Calculated properties

## GaP (No. 216), Bi_P at the (111) CTB, a rotation twin, charge 0
r2SCAN (VASP) results
Bader charge of Bi (on the site nearest the fault plane): -0.4 e
shortest Bi-Ga distance (on the site nearest the fault plane): 2.605 Å
displacement of Bi off its site (on the site nearest the fault plane): 0.01 Å
Bader charge of Bi (far from the fault): -0.4 e
shortest Bi-Ga distance (far from the fault): 2.602 Å
displacement of Bi off its site (far from the fault): 0.01 Å

## SiC (P63mc), Bi on Si's site at the triple Shockley stacking fault (5,3) on (0001), 4H polytype, Zhdanov numbers counted towards the Si face, charge +1
r2SCAN (VASP) results
Bader charge of Bi (on the site nearest the fault plane): 1.3 e
shortest Bi-C distance (on the site nearest the fault plane): 2.137 Å
displacement of Bi off its site (on the site nearest the fault plane): 0.00 Å
Bader charge of Bi (far from the fault): 1.3 e
shortest Bi-C distance (far from the fault): 2.139 Å
displacement of Bi off its site (far from the fault): 0.00 Å

## one Bi atom on unsupported monolayer hexagonal BN containing a Stone-Wales defect, where it lands from above
r2SCAN+rVV10 results
remark: the atom heals the defect
Bader charge of Bi: 0.03 e
Hirshfeld moment of Bi: 2.82 μB
net spin moment: 3 μB
shortest Bi-N distance: 3.55 Å
shortest Bi-B distance: 3.77 Å